DFT results

Compound  Symmetry  System  Theory  Remark  Result
Mn2PdZn  P4/mmm  -  revTPSS  not the ground state  density of states within about 0.2 eV of the Fermi level 0.549 states/eV per atom; mean Fermi velocity 5.256 10⁵ m/s; spin polarisation near the Fermi level -36.36 %; largest spin moment on one atom 3.722 μB
Ag2Cd  I4/mmm  -  PBE+D4  -  density of states within about 0.2 eV of the Fermi level 0.271 states/eV per atom
CoCu3Sn4  P3m1  cell parameters taken from CoCu3In4  PBEsol  -  density of states within about 0.2 eV of the Fermi level 0.597 states/eV per atom; spin polarisation near the Fermi level -26.85 %; largest spin moment on one atom 0.893 μB
CeZr  R-3m  (0001) in-plane biaxial strain of +1%  RPBE  -  density of states within about 0.2 eV of the Fermi level 2.304 states/eV per atom; mean Fermi velocity 2.755 10⁵ m/s
Zn2Ge  Fd-3m  -  r2SCAN  -  density of states within about 0.2 eV of the Fermi level 0.335 states/eV per atom
IrCo5  Amm2  P = 3 GPa  vdW-DF  -  density of states within about 0.2 eV of the Fermi level 1.102 states/eV per atom; spin polarisation near the Fermi level -23.76 %; largest spin moment on one atom 1.716 μB
HfTi4C2N3  R3m  (0001) in-plane biaxial strain of +1%  PBEsol  -  density of states within about 0.2 eV of the Fermi level 0.289 states/eV per atom; energy relative to the unstrained cell 3.555 meV/atom; mean in-plane stress, positive in tension 5.745 GPa
LuTiSeO6  P312  -  PBEsol  -  density of states within about 0.2 eV of the Fermi level 0.491 states/eV per atom
MnFe6Ni  P4/mmm  -  PBEsol  -  density of states within about 0.2 eV of the Fermi level 1.333 states/eV per atom; spin polarisation near the Fermi level 2.61 %; largest spin moment on one atom 2.250 μB
Pt5TlSi  P4/mmm  (001) in-plane biaxial strain of +2.25%  PBE  -  density of states within about 0.2 eV of the Fermi level 0.558 states/eV per atom
bcc tantalum metal  -  (001) in-plane biaxial strain of +1%  PBEsol  -  density of states within about 0.2 eV of the Fermi level 1.318 states/eV per atom; mean Fermi velocity 6.069 10⁵ m/s; energy relative to the unstrained cell 2.664 meV/atom; mean in-plane stress, positive in tension 2.565 GPa
CrB-type yttrium monosilicide  -  -  r2SCAN  -  density of states within about 0.2 eV of the Fermi level 0.474 states/eV per atom; mean Fermi velocity 4.801 10⁵ m/s